DFT results

We ran r²SCAN+SOC on orthorhombic NbRuP [Pnma, no. 62] (remark: The undoped crystal's own electrons and holes change the coefficient by 10 μV/K or more up to 10²¹ per cm³ at 300 K, up to 10²¹ at 600 K and up to 10²¹ at 900 K, and the second set's often at heavier doping and lower temperature too. Those values, of which some even have their sign reversed, hang on the overlap, and on giving electrons and holes the same relaxation time. r2SCAN can close a real gap. HSE06 gives these bands no gap) and found that its undoped a-axis Seebeck coefficient at room temperature is -19 uV/K, its undoped a-axis Seebeck coefficient at 600 K is -32 uV/K, its undoped a-axis Seebeck coefficient at 900 K is -34 uV/K, its intrinsic Seebeck coefficient along the b axis at room temperature is 1 uV/K, its intrinsic Seebeck coefficient along the b axis at 600 K is -1 uV/K and its intrinsic Seebeck coefficient along the b axis at 900 K is -6 uV/K.